Computed values

DFT (r2SCAN) run on La2Pd4In5 intermetallic in Fmmm finished: d_NN(Pd–In) = 2.70 angstrom, d_NN(La–Pd) = 3.30 angstrom
r2SCAN+U run on Tl3CuZn2F9 in C2/m finished: d_NN(Cu–F) = 1.96 angstrom, d_NN(Zn–F) = 1.99 angstrom, d_NN(Tl–F) = 2.78 angstrom
DFT (r2SCAN) run on Nb4GeB2P in P-6m2 finished: d_NN(Nb–B) = 2.26 angstrom, d_NN(Nb–P) = 2.56 angstrom, d_NN(Nb–Ge) = 2.72 angstrom
DFT (r2SCAN) run on Sr3ZnGa3 intermetallic in C2/m finished: nearest-neighbour spacing d(Ga–Ga) = 2.59 angstrom, d_NN(Zn–Ga) = 2.68 angstrom, d_NN(Sr–Ga) = 3.26 angstrom
r2SCAN+rVV10 run on bismuth tin telluride (Bi2SnTe4) in Cmcm finished: d_NN(Sn–Te) = 2.97 angstrom, d_NN(Bi–Te) = 3.06 angstrom
DFT (r2SCAN) run on Sr3Pt3Zn8 intermetallic in Immm finished: d_NN(Pt–Zn) = 2.55 angstrom, nearest-neighbour spacing d(Zn–Zn) = 2.55 angstrom, d_NN(Sr–Pt) = 3.04 angstrom, d_NN(Sr–Zn) = 3.21 angstrom
DFT (r2SCAN) run on LaPd5 intermetallic in P6/mmm finished: nearest-neighbour spacing d(Pd–Pd) = 2.67 angstrom, d_NN(La–Pd) = 3.08 angstrom
DFT (r2SCAN) run on LaTiPO in P4/nmm finished: d_NN(La–O) = 2.38 angstrom, d_NN(Ti–P) = 2.47 angstrom
r2SCAN+rVV10 run on La4AsN2Te2 in C2/m finished: d_NN(La–N) = 2.22 angstrom, d_NN(La–As) = 3.02 angstrom, d_NN(La–Te) = 3.44 angstrom
DFT (r2SCAN) run on sodium praseodymium plutonium sulfide (Na4PrPu3S8) in R-3m finished: d_NN(Pu–S) = 2.81 angstrom, d_NN(Pr–S) = 2.86 angstrom, d_NN(Na–S) = 2.92 angstrom
DFT (r2SCAN) run on La2PdAl3 intermetallic in P63/mmc finished: d_NN(Pd–Al) = 2.73 angstrom, nearest-neighbour spacing d(La–La) = 3.16 angstrom
DFT (r2SCAN) run on lithium copper mercury fluoride (Li2CuHgF8) in C2/m finished: d_NN(Cu–F) = 1.78 angstrom, d_NN(Li–F) = 1.93 angstrom, d_NN(Hg–F) = 2.04 angstrom
DFT (r2SCAN) run on rubidium potassium mercury fluoride (Rb3KHg2F9) in P-3m1 finished: d_NN(Hg–F) = 2.17 angstrom, d_NN(K–F) = 2.46 angstrom, d_NN(Rb–F) = 3.14 angstrom
DFT (r2SCAN) run on Li4YSbO6 in C2 finished: d_NN(Sb–O) = 2.00 angstrom, d_NN(Li–O) = 2.02 angstrom, d_NN(Y–O) = 2.24 angstrom
DFT (r2SCAN) run on lanthanum gallium silicide (La3Ga2Si4) in C2/m finished: nearest-neighbour spacing d(Si–Si) = 2.36 angstrom, d_NN(Ga–Si) = 2.43 angstrom, d_NN(La–Si) = 3.14 angstrom
DFT (r2SCAN) run on La2AgAu3 in Fmmm finished: d_NN(Ag–Au) = 2.72 angstrom, d_NN(La–Au) = 3.31 angstrom